{"formula": "Fr2ZnF4", "sg": "I4/mmm", "xc": "r²SCAN", "average Bader charge of Fr [e]": 0.92, "average Bader charge of Zn [e]": 1.49, "average Bader charge of F [e]": -0.83}
{"formula": "C18H14F4I2N2S2", "sg": "P-1", "xc": "r²SCAN+rVV10", "average Bader charge of C [e]": 0.20, "average Bader charge of H [e]": 0.06, "average Bader charge of N [e]": -1.30, "average Bader charge of S [e]": 0.24, "average Bader charge of I [e]": 0.20, "average Bader charge of F [e]": -0.68}
{"formula": "SrSiP2", "sg": "C2/c", "xc": "r²SCAN", "average Bader charge of Sr [e]": 1.48, "average Bader charge of Si [e]": 2.10, "average Bader charge of P [e]": -1.79}
{"formula": "La3SbS5Cl2", "sg": "Cc", "xc": "r²SCAN+rVV10", "average Bader charge of La [e]": 1.98, "average Bader charge of Sb [e]": 1.17, "average Bader charge of S [e]": -1.12, "average Bader charge of Cl [e]": -0.76}
{"formula": "Ra2V3HP6O22", "sg": "P-1", "xc": "r²SCAN+U", "average Bader charge of Ra [e]": 1.74, "average Bader charge of V [e]": 2.07, "average Bader charge of H [e]": 0.66, "average Bader charge of P [e]": 3.89, "average Bader charge of O [e]": -1.53}
{"formula": "La2Pd9Ga", "sg": "Cmmm", "xc": "r²SCAN", "average Bader charge of La [e]": 1.69, "average Bader charge of Pd [e]": -0.43, "average Bader charge of Ga [e]": 0.45}
{"formula": "Na3AlCr2Se6", "sg": "C2/m", "xc": "r²SCAN", "average Bader charge of Na [e]": 0.85, "average Bader charge of Al [e]": 2.23, "average Bader charge of Cr [e]": 1.30, "average Bader charge of Se [e]": -1.23}
{"formula": "NH4(HF)3F", "sg": "R3c", "xc": "r²SCAN+rVV10", "average Bader charge of N [e]": -1.16, "average Bader charge of H [e]": 0.61, "average Bader charge of F [e]": -0.78}